Simulation summary

When NaSrHfNbO₆ [F4̄3m] is calculated with DFT-r2SCAN, the mean atomic volume is 13.1 Å³ per atom.

We ran DFT-PBEsol on VHg [P2₁/m] and found that its mean atomic volume is 17.2 Å³ per atom.

We ran PET-MAD-S 1.6 (machine-learned potential) on Ta₄AuC₂As [P6̄m2] and found that its mean atomic volume is 14.5 Å³ per atom.

We ran PET-OMat-S (machine-learned potential) on Fe₃In₂Si₄ [Cmcm] and found that its mean atomic volume is 14.2 Å³ per atom.